First-principles data

| formula | space group | system | theory | result |
|---|---|---|---|---|
| Pt2Te2Se5S3 | P1 | - | optB88-vdW | DOS within ~0.4 eV of E_F 0.301 states/eV per atom |
| chalcopyrite CdSnP2 | I-42d | - | optB88-vdW | Voigt–Reuss–Hill shear modulus 27.28 GPa; VRH Young's modulus 70.42 GPa; stiffness matrix element C11 80.68 GPa; stiffness matrix element C12 45.66 GPa; stiffness matrix element C13 43.82 GPa; stiffness matrix element C33 77.28 GPa |
| RhBiS2 | R-3m | - | DFT-PBEsol | DOS within ~0.4 eV of E_F 0.256 states/eV per atom |
| Pd5PtB4 | C2 | - | DFT-PBEsol | bulk modulus B_0 200 GPa |
| Cd3Se2Te | Cc | (010) face, 3.8 Å thick film | hybrid DFT (HSE06) | ionization energy 6.01 eV |
| Ti2I5Br | Amm2 | - | rev-vdW-DF2 | atomic volume 33.9 Å^3/atom |
| ZrTi2Fe3 | P4/mmm | - | DFT (LDA) | DOS within ~0.2 eV of E_F 0.467 states/eV per atom |
| SrSc4Ni5 | P4/mmm | (110) face, 4.5 Å thick film | r²SCAN+rVV10 | computed band gap E_g 0.00 eV |
| MgCd2ZnTe4 | Pmm2 | substitutional Na impurity at the Mg site (NaMg), 1/4 substitution | DFT (r2SCAN) | substitution energy E_sub 1.36 eV |
| MgPbSnSe3 | P3m1 | - | DFT (r2SCAN) | harmonic average of the effective mass of holes over crystal directions 0.184 m₀ |
| TaMoSi | Ima2 | - | PET-OMat-S (machine-learned potential) | lowest zone-center optical phonon frequency (negative if imaginary) 119.1 cm-1 |
| InSbTe2 | P21/m | - | rVV10 | lowest zone-center optical phonon frequency (negative if imaginary) 14.02 cm-1 |